{"compound": "cubic Y2O3", "space_group": "Ia-3", "system": "Y-site vacancy, charge 0, spin 1/2, on the Y site with 6 O at a mean 2.28 Å, about C2 symmetry, nucleus: Y with 6 O at 2.16 to 2.57 Å, 2.57 Å from the atom with the most spin, mean of 2 alike", "method": "r2SCAN on HSE06 geometries", "remark": "the isotropic part lacks core polarization", "A_iso(⁸⁹Y) [MHz]": 1.67, "⁸⁹Y uniaxial hyperfine constant (A∥ − a_iso)/2 [MHz]": -0.19}
{"compound": "gaseous CHCCHO", "system": "10 Pa diluted in 100 Pa N2", "method": "unimolecular rate theory on ωB97M-V//PBE0-D3(BJ)", "remark": "this method missed its lab check on main-group rates; faster routes may be missing", "log10 of an upper bound on the summed rates of all one-step unimolecular decomposition channels in s⁻¹ at 100 °C": -35.6, "log10 of an upper bound on the summed rates of all one-step unimolecular decomposition channels in s⁻¹ at 200 °C": -24.8, "log10 of an upper bound on the summed rates of all one-step unimolecular decomposition channels in s⁻¹ at 300 °C": -17.9, "log10 of an upper bound on the summed rates of all one-step unimolecular decomposition channels in s⁻¹ at 400 °C": -13.2}
{"compound": "Rh", "space_group": "Fm-3m", "system": "gold on a rhodium site at a coherent twin boundary (CTB) on (111)", "method": "DFT (r2SCAN)", "remark": "this method missed its lab check", "change in fault energy per 1% of sites, estimated for a dilute random solid solution [mJ/m²]": 1.7}
{"compound": "GaAs", "space_group": "F-43m", "system": "antimony on an arsenic site at a coherent twin boundary (CTB) on (111), rotation twin, charge state 0, relative to the same site in the bulk", "method": "HSE06 on r2SCAN geometries (VASP)", "remark": "not checked against measurements", "site energy ΔE in a hexagonal (h) stacking environment, 1.2 Å from the centre of the planar defect towards the cation-terminated face [eV]": -0.016, "relative energy of the site in a cubic-stacked layer 2.1 Å from the fault centre towards the anion-terminated face [eV]": -0.008}
{"compound": "ferroelectric t-PbTiO3(001) (P4mm) between (001)-oriented platinum plates with no voltage across them", "system": "17 cation planes thick, ending in TiO2, fcc Pt strained to fit the film, abrupt single-domain model, with Zr in place of all the outermost cations at its top interface, polarized toward the top interface", "method": "r2SCAN+rVV10", "remark": "not checked against measurements; a band edge is near the Fermi level in r2SCAN+rVV10, so carriers may spill into the film", "out-of-plane polarization of the mid-film structure, evaluated at zero field [μC cm⁻²]": 100.3, "D (mid-film) [μC cm⁻²]": 101.6}
{"compound": "(0001)-oriented α-Al2O3 with its surface hydroxylated to 15.3 bridging OH per nm²", "system": "Hf atom (in C13H17HfO; bonded to O and 6 C, and to 3 O of the surface) of the adsorbed product of the step O-H* + Hf(MeCp)2Me(OMe) → O-Hf(MeCp)2(OMe)* + CH4, surface coverage 0.73 nm⁻²", "method": "r2SCAN on r2SCAN+rVV10 geometries", "remark": "the product may have lower forms", "Q_Bader of Hf (ground state) [e]": 2.44, "Hf Bader charge (core-hole state, incl. hole charge) [e]": 2.40, "ΔN_Bader of the adsorbate (core-hole state minus ground state, overestimates charge transfer)": 0.29}
{"compound": "gaseous BiF3", "method": "PBE0-D3(BJ)", "d_Bi-F (central atom-ligand bond) [angstrom]": 1.986, "partial charge on the central Bi from IAO population analysis [e]": 1.79, "atoms-in-molecules (AIM) charge of the central Bi atom [e]": 2.06}
{"compound": "vapor-phase Ge(CF3) splitting into one germanium atom and CF3", "method": "PBE0-D3(BJ)//ωB97X-D3(BJ)", "remark": "not checked against measurements; an atom's spin-orbit lowering may be too small", "BDE at 0 K [eV]": 2.47}
{"compound": "Sc", "space_group": "P63/mmc", "system": "slip by 1/3[2-1-10] on (0001)", "method": "PBEsol on r2SCAN geometries", "remark": "not checked against measurements", "unstable SFE with both in-plane and out-of-plane relaxation [mJ/m²]": 240}
{"compound": "gas-phase reaction Zn(C2H5)I → Zn(C2H5) + I", "method": "a collision-limit estimate on r2SCAN-D4//PBE0-D3(BJ) with Lindemann falloff", "remark": "not checked against measurements", "lg(k_upper / s⁻¹) at 300 °C, 100 Pa of N2": -13.0}
{"compound": "substitutional N at the O site in a-InGaZnO with In:Ga:Zn = 4:2:3", "system": "nearest neighbors of the original O atom: Ga (1.82 Å), Zn (1.97 Å), Zn (2.02 Å), In (2.26 Å)", "method": "HSE06 (relaxed in HSE06)", "remark": "a learned potential made the glass; not checked against measurements, and a related check on crystals missed; one site in one model", "effective U parameter (correlation energy) [eV]": -0.20}
{"compound": "hydroxylated (-111) surface of monoclinic HfO2 with 2.3 terminal and 2.3 bridging OH groups per nm²", "system": "Cl atom (bonded to Mo, and to Hf of the surface) of intact adsorbed MoO2Cl2, surface coverage 0.76 nm⁻²", "method": "HSE06 ΔSCF on r2SCAN+rVV10 geometries", "remark": "its lab check passed, but had no case like this", "Cl 2p3/2 XPS peak position on a binding-energy scale zeroed at the adsorbate-free surface's vacuum level and calibrated with one measured line [eV]": 203.78}
{"compound": "H2O2 adsorbed on bare TiN(111), ending in Ti", "system": "coverage 1.08 per nm², reacted: split into 2 × OH (on Ti), 1 O-O bond opened", "method": "vdW-DF2", "remark": "the program warned about an electronic state; may include a change of the slab's magnetic state", "length of the shortest adsorbate-to-surface O-Ti bond [angstrom]": 2.16}
{"compound": "vacant Sn site in free-standing monolayer 1T-SnSe2", "method": "rev-vdW-DF2", "remark": "a carrier spreads over the cell; the same atoms are lower as another defect; such values missed their lab check", "(1+/2+) thermodynamic transition level above the valence band edge [eV]": -0.11, "(1+/2+) thermodynamic transition level below the conduction band edge [eV]": 0.82, "(+2/+1) charge transition level relative to the vacuum level [eV]": -6.29, "(0/1+) thermodynamic transition level above the valence band edge [eV]": 0.38, "(0/1+) thermodynamic transition level below the conduction band edge [eV]": 0.33, "(+1/0) charge transition level relative to the vacuum level [eV]": -5.79}
{"compound": "tetragonal (P42/nmc) Hf0.5Zr0.5O2 with Al on 6.25% of the cation sites and compensating vacancies on 1.56% of the O sites", "system": "clamped to the polar phase's (111) plane at -1% biaxial strain, in its own lowest orientation, one quasi-random Hf15Zr15Al2O63 cell", "method": "DFT (r2SCAN)", "remark": "not checked against measurements; the tetragonal cell is distorted, and is tetragonal only on average", "pseudocubic short-axis length [angstrom]": 5.059, "intermediate pseudocubic lattice constant [angstrom]": 5.083, "longest pseudocubic lattice constant [angstrom]": 5.214}
{"compound": "Y3Al5O12 garnet", "system": "As-for-Y substitution", "method": "r2SCAN with HSE06 band edges", "remark": "a charge may not be stable", "zero-phonon line (ZPL) for electron capture at q = +1 [eV]": 4.59, "lattice reorganization energy λ (e⁻ capture, initial q = +1) [eV]": 1.22, "average vibrational quantum for electron capture by a centre of charge +1 [meV]": 72, "lower limit of the Huang-Rhys parameter for electron capture at q = +1": 17.0, "configuration-coordinate crossing-point barrier for electron capture by the +1 charge state [eV]": 2.34, "photoluminescence linewidth at 300 K for recombination of a conduction-band electron with the defect in charge state +1 [eV]": 0.74}
{"compound": "Si2N2O", "space_group": "Cmc21", "system": "O on N's site, charge -1, atom: Si with 2 O at 1.70 to 1.71 Å, 2 N at 1.83 to 1.85 Å and 1 Si at 2.49 Å, 1.4 Å from the defect", "method": "DFT (r2SCAN)", "remark": "the vacancy's electrons may be shared out unevenly", "QTAIM atomic charge of Si in the ground state [e]": 2.77, "shift in the QTAIM atomic charge of Si from its value in the defect-free crystal [e]": -0.36}
{"compound": "B-Ta2O5", "system": "interstitial Na", "method": "r2SCAN with HSE06 band edges + a polaron self-interaction correction", "remark": "a lower state may be missing; the host's gap is unsure", "(0/1+) thermodynamic transition level above the valence band edge [eV]": 4.53, "(0/1+) thermodynamic transition level below the conduction band edge [eV]": 0.21}
{"compound": "diamond cubic Si", "space_group": "Fd-3m", "system": "Al on Si's site next to interstitial F, charge 0", "method": "DFT (r2SCAN)", "remark": "such values missed their lab check; one k-point can split like atoms by about 0.3 eV; the frozen core may make Si's shifts 10 to 20% too large", "initial-state Si 2p BE shift vs. pristine bulk (one atom, 2.6 Å from defect center) [eV]": 1.08, "average change in silicon 2p binding energy from its perfect-crystal value for 3 atoms 2.7 Å from the defect center (initial-state approximation) [eV]": -0.61, "average change in silicon 2p binding energy from its perfect-crystal value for 3 atoms 3.7 Å from the defect center (initial-state approximation) [eV]": 0.04, "average change in silicon 2p binding energy from its perfect-crystal value for 4 atoms 3.9 Å from the defect center (initial-state approximation) [eV]": -0.01, "average change in silicon 2p binding energy from its perfect-crystal value for 3 atoms 4.2 Å from the defect center (initial-state approximation) [eV]": -0.09, "average change in silicon 2p binding energy from its perfect-crystal value for 3 atoms 4.3 Å from the defect center (initial-state approximation) [eV]": 0.10}
{"compound": "gas-phase ion-pair formation e⁻ + TiCpMe3 → TiMe3⁺ + Cp⁻ + e⁻", "method": "PBE0-D3(BJ)//ωB97X-D3(BJ)", "remark": "not checked against measurements", "0 K thermochemical threshold energy [eV]": 8.83}
{"compound": "perovskite SrTiO3 with 3 La for Sr and 3 Al for Ti in 8 formula units", "system": "one quasi-random cell, stress-free, space group P1", "method": "r2SCAN+rVV10", "remark": "not checked against measurements", "average bond length d_av of Al [angstrom]": 1.919, "d_min of Al bonds [angstrom]": 1.900, "effective coordination number (ECoN) of Al": 6, "max. Al displacement from ideal site [angstrom]": 0.02, "max. O displacement from ideal site [angstrom]": 0.35}
{"compound": "gaseous nacnac", "system": "name: the neutral radical of the N,N'-dimethyl-2,4-pentanediiminato ligand", "method": "binary-encounter-Bethe (BEB) theory on Hartree-Fock orbitals with an ωB97M-V threshold", "remark": "not checked against measurements", "total EI cross section (8 eV) [Å²]": 0.0310, "total EI cross section (10 eV) [Å²]": 0.250, "total EI cross section (12 eV) [Å²]": 0.809, "total EI cross section (15 eV) [Å²]": 2.23, "total EI cross section (20 eV) [Å²]": 6.36, "total EI cross section (30 eV) [Å²]": 13.0}
{"compound": "amorphous InGaZnO4", "system": "In atom (bonded to 5 O; to 4 O without the defect; 2.42 Å from the defect) at interstitial H (charge -1; as a hydroxyl; nearest metals In at 2.4 Å, Zn at 2.5 Å, Ga at 2.6 Å, Zn at 2.9 Å and In at 3.0 Å)", "method": "DFT (r2SCAN)", "remark": "not checked against measurements; a learned potential made the glass; the structure isn't a minimum in HSE06; it may ionize in a larger cell; metals trap two of the electrons, and in HSE06 such forms are almost never as stable as charge +1; without the cell's charged background, about 0.2 eV higher per unit of positive charge; with the core hole its sign may differ", "In 1s XPS binding energy shift (initial-state approximation) referenced to the mean of all In sites in the defect-free film [eV]": 0.07, "initial-state In 1s core-level shift (CLS) from the same atom's binding energy in the pristine structure [eV]": 0.21}
{"compound": "CH3C(O)CHC(CH2)O* on Ru(0001)", "method": "rev-vdW-DF2", "Bader charge on the adsorbate (net) [e]": -0.91, "work function shift on adsorption at 1 adsorbate per 1.02 nm² [eV]": -0.68, "highest-frequency harmonic mode of the adsorbate [cm^-1]": 3092}